Simulation summary

Compound & Symmetry & Case & Theory & Remark & Calculated band gap E_g [eV] & expt. \\
\hline
Li₄Ag₃ & I4/mmm, no. 139 & - & r²SCAN & - & 0.0 & - \\
KAgSe & P4/nmm, no. 129 & - & r²SCAN & - & 0.9 & - \\
Y2ScGe2 & P4/mbm & (100) surface, 14.5 Å film & HISS & - & 0.0 & - \\
VW₃N₄(100) surface & Imm2, no. 44 & d_slab = 7.1 Å & r2SCAN+SOC & - & 0.0 & - \\
Sc₄GaGeC₂(112̄0) surface & P6̄m2, no. 187 & d_slab = 6.5 Å & BEEF-vdW & - & 0.0 & - \\
SrTiF₆ & R3̄m, no. 166 & - & optB88-vdW & - & 4.5 & - \\
Zr5FePt2 & Pbam & - & HSE & - & 0.0 & - \\
BiSb₃S₂Se₂Te₂ & Pm, no. 6 & - & HSE06+D3 & - & 0.5 & - \\
Ti2CoZn & P4/mmm & - & HISS & - & 0.0 & - \\
Ca₂MgAsSb & Cmc2₁, no. 36 & - & HSE12s+SOC & - & 1.5 & - \\
VPd & P4/mmm, no. 123 & - & HSE & - & 0.0 & - \\
CaY5Ru4 & P4/mmm & - & HSE & - & 0.0 & - \\
Ni₅Pd₃Cu₄Sn₄ & Pmmm, no. 47 & - & HSE & - & 0.0 & - \\
YWN3 & Cmcm & - & WC & - & 1.1 & - \\
MgCN2 & I-42d & (110) surface, 15.8 Å film & r²SCAN & doubtful: the cells may differ in a second way, such as a distortion that only some of them made, so their differences needn't come from the stated change & 4.6 & - \\
ZrSe₂I₂ & C2/m, no. 12 & nanosheet, 4-layer & HSE06+D3 & - & 2.0 & - \\
Sc5Se4S & I4/m & (100) surface, 8.5 Å film & HISS+SOC & - & 0.0 & - \\
Sr₂ScAgTe₄ & P2/m, no. 10 & - & PBE0 & - & 1.6 & - \\
SnPt₂S₆ & C2/m, no. 12 & - & HSE06+D3(BJ) & - & 1.9 & - \\
BaLaVO4 & Cmcm & - & HSEsol & doubtful & 0.6 & - \\
TiPdGe(112̄0) surface & P6̄m2, no. 187 & d_slab = 8.5 Å & GGA-PBEsol & - & 0.0 & - \\
Y3Rh2NiIn3 & P-62m & (10-10) surface, 6.4 Å film & GGA-PBEsol & - & 0.0 & - \\
RbCuMnS₂ & I4̄m2, no. 119 & - & HSEsol & - & 2.2 & - \\
CaTl3 & Pm-3m & (311) surface, 5.7 Å film & HSE & - & 0.0 & bulk CaTl3 (Pm-3m): band gap 0 eV (a metal, no gap) \\